Formula & Case & Functional & Remark & Initial-state oxygen 1s core-electron binding energy minus its mean value in the film without defects [eV] & Initial-state chemical shift of the O 1s XPS binding energy from the same atom's defect-free value [eV] \\
\hline
amorphous InGaZnO$_4$ (a-InGaZnO$_4$) & O atom (bonded to 1 In, 1 Ga and 1 Zn; 3.52 Å from the defect) at interstitial H (charge -1; as a hydroxyl; nearest metals Zn at 2.6 Å, Zn at 2.7 Å, In at 2.7 Å, In at 2.9 Å and Zn at 3.4 Å) & r2SCAN & not checked against measurements; a learned potential made the glass; it may ionize in a larger cell; metals trap two of the electrons, and in HSE06 such forms are almost never as stable as charge +1; without the cell's charged background, about 0.2 eV higher per unit of positive charge; with the core hole its sign may differ & -0.76 & -0.20 \\